Computed values

| Compound | Symmetry | System | Functional | Remark | Result |
|---|---|---|---|---|---|
| amorphous InGaZnO4 quenched at 3 K/ps | - | In atom (neighbours O at 2.09, 2.10, 2.11 and 2.18 Å; nearest metal In at 3.24 Å; 2.22 Å from the defect) with the most spin in its sphere at an O vacancy with one H 2.8 Å away (charge 0; as H on metal; the missing O was bonded to 1 Ga and 3 Zn; the metals nearest to the vacant site are Zn at 1.9 Å, In at 2.2 Å, Zn at 2.6 Å, Zn at 2.7 Å and Zn at 3.1 Å) | r2SCAN meta-GGA | a learned potential made the glass; it may ionize in a larger cell; this form is never the stable one in HSE06 | s-orbital spin population in the atom's PAW sphere 0.055 electrons; on-site p spin magnetisation within the PAW radius 0.038 electrons; d-orbital spin population in the atom's PAW sphere 0.009 electrons |
| V_O with added H near the a-HfO2/a-In3GaZn2O8 interface | - | d_int = 0.1 Å (in a-HfO2, from interface #1) | r2SCAN meta-GGA | one site in one model; the defect moves or rebonds away from this site; a lower structure may be missing; the passivant doesn't stay bonded at the defect; includes a wider rearrangement of the stack; not checked against measurements | E_B, positive when bound, relative to interstitial H 5.6 Å deep in amorphous HfO2, E_F = E_VBM of amorphous In3GaZn2O8 0.57 eV; binding energy (positive if bound) relative to interstitial H 5.6 Å into the amorphous HfO2, Fermi level at the CBM of amorphous In3GaZn2O8 0.57 eV |
| bixbyite In2O3 | Ia-3 | Mg substitutional on In complexed with a Zr substitutional on In, charge +1, spin 1/2, on the In site with 6 O at a mean 2.18 Å and the In site with 6 O at a mean 2.19 Å, about C1 symmetry, nucleus: Zr with 6 O at 2.05 to 2.20 Å, part of the defect, 4.98 Å from the atom with the most spin | DD-PBE0 on HSE06 geometries | the isotropic part lacks core polarization | ⁹¹Zr anisotropic hyperfine coupling constant b (A∥ = a + 2b) -0.10 MHz |
| a-Al2O3 with OH coverage of 7.2 nm⁻² | - | C atom (in a molecule with no bond to the surface; bonded to 3 H and Si; one of 3 alike) of intact adsorbed SiMe3(NEt2), adsorption density 0.90 nm⁻² | HSE06 ΔSCF on r2SCAN+rVV10 geometries | its lab check passed, but had no case like this; one small patch, and a learned potential made the glass; the surface is metastable, as it has a lower form | binding energy E_b of the carbon 1s level with respect to the vacuum level of the surface without adsorbates (calibrated to one measured line) 289.25 eV |
| fluorinated MgO(111), with 13.1 F per nm² | - | reaction Mg* + F* + CH4(g) → Mg(CH3)* + HF(g) at a top Mg atom (originally bonded to 3 O and 3 F), 1.22 nm² cell | r2SCAN+rVV10 | not checked against measurements | reaction energy of the ligand's uptake 3.18 eV |
| isolated Sn adatom at a close-packed step edge of V(110) | - | - | DFT (PBEsol) | - | relative energy of the lower-edge step site (terrace = 0) -0.943 eV |
| gaseous Rh(Me-amd)(CO)2 | - | 10 Pa in 100 Pa of N2, Me-amd: N,N'-dimethylacetamidinate | unimolecular rate theory on PBE0-D3(BJ) | the same calculation in ωB97M-V missed its lab check on main-group rates | upper bound on the total one-step unimolecular decomposition rate constant, as log10(k/s⁻¹), at 300 °C -2.1; upper bound on the total one-step unimolecular decomposition rate constant, as log10(k/s⁻¹), at 400 °C 0.9 |
| reaction NiCp(NO)* → Ni(NO)* + (Cp)* on Al/Ni-terminated NiAl(110) precovered with 22.4 Ni per nm² | - | supercell area of 0.94 nm² | harmonic transition-state theory on r2SCAN+rVV10//rev-vdW-DF2 | the same calculation in rev-vdW-DF2 missed its lab check on clean surfaces' barriers; the surface itself rearranges; may include the slab's own magnetism; the layer rearranges into a higher form than its reference, and a lower one may exist; an adsorbed state may be short-lived; only an estimate, as no saddle converged; may be too fast, as any rise to the separated fragments isn't counted | log10 k_f(200 °C) in s⁻¹ 9.7; log10 k_f(300 °C) in s⁻¹ 10.2; log10 k_f(400 °C) in s⁻¹ 10.6 |
| single Ta-for-Al substitution 2.1 Å under the mixed Al–Ru termination of RuAl(110) | - | - | r2SCAN+rVV10 on rescaled rev-vdW-DF2 geometries | the same calculation in rev-vdW-DF2 missed its lab check on pure metals; the slab may have a lower magnetic state | reaction energy ΔE for host + Ta(s) → Ta-substituted host + Al(s) -0.57 eV; segregation energy relative to the equivalent site 4.2 Å below the surface (negative if this site is favored) -0.05 eV |
| oxygen-vacancy–nitrogen complex near the interface of o-HfO2(100) grown on a-SiO2 | - | at a depth of 0.3 Å in orthorhombic HfO2, measured from interface 1 | HISS | one site in one model; the defect moves or rebonds away from this site; includes a wider rearrangement of the stack; the same calculation in HSE06 missed its lab check | defect charge transition energy (+5/0) above the valence band edge of orthorhombic HfO2 2.71 eV; defect charge transition energy (+5/-1) above the valence band edge of orthorhombic HfO2 2.74 eV |
| α-cristobalite SiO2(101) with a single-silanol density of 4.9 nm⁻² | - | band of the bend of OH bonded to Ir and Si (one mode per cell) at the reacting site after the step O-H* + Ir(EtCp)(cod) → O-Ir(cod)* + EtCpH (cod = 1,5-cyclooctadiene), 1.6 nm² surface cell | DFT (PBEsol) | such values missed their lab check in r2SCAN+rVV10; another conformer than in r2SCAN+rVV10; the product may have lower forms | harmonic normal-mode frequency 1090 1/cm |
| aqueous Si–N cleavage of the Si(NH2)3-N(SiH3)2 cluster model of SiN_x with water as the reactant and H3PO4 as the promoter | - | 3 extra explicit H2O, [etchant] = 1 M, associative pathway | PBE0-D3(BJ)/SMD//B3LYP-D4 | this method missed its lab check; the change with temperature is unreliable; probably overstates the barrier, as another protonated group would leave first; another of the molecules may react from a side branch more easily; ωB97M-V's Si-N barriers are far below those from measured etch rates | base-10 logarithm of the per-bond Eyring rate in s⁻¹ at 80 °C and an etchant concentration of 1 mol L⁻¹ 3.7; base-10 logarithm of the per-bond Eyring rate in s⁻¹ at 160 °C and an etchant concentration of 1 mol L⁻¹ 5.4 |
| c-Si | - | S at a substitutional site, charge +2, Td symmetry, atom: the defect's S, with 4 Si as neighbours | RPBE at r2SCAN's lattice | - | highest local vibrational mode (LVM) frequency with only this atom allowed to move (64-site supercell, single-k-point sampling) 240 1/cm |
| the reaction MoCp2Cl2(g) + 5/7 (CH3)3CNH2(g) → Mo(s) + 16/7 CpH(g) + 5/7 CH3CN(g) + 2 HCl(g) | - | - | ωB97M(2) with measured sublimation enthalpies | the same calculation in ωB97M-V missed its lab check | ΔH_r at 298 K 3.15 eV |
| amorphous Al2O3 film on amorphous InGa3Zn2O8 | - | Ga atom (bonded to 4 O at 1.85 to 1.97 Å; 3.0 Å from the defect's centre; 0.1 Å into the amorphous Al2O3 from the interface) at an O vacancy (charge +2; 1.9 Å into the amorphous Al2O3 from the interface) in a stack | HSE06 ΔSCF | atoms' shifts narrowly missed their lab check; one small model of the interface; includes this model's interface dipole | Ga 2p BE shift (reference: mean peak position inside the amorphous InGa3Zn2O8, defect absent) 1.30 eV |
| C on Ga's site with added H near the interface of SiO2 on the polar faces of GaN | - | 3.7 Å deep in GaN, interface 1, Ga-face (0001) GaN/SiO2 | HSE06 hybrid DFT | one site in one model; the passivant doesn't stay bonded at the defect; this method missed its lab check | thermodynamic charge transition level ε(+2/0) referenced to the GaN valence band maximum 1.85 eV |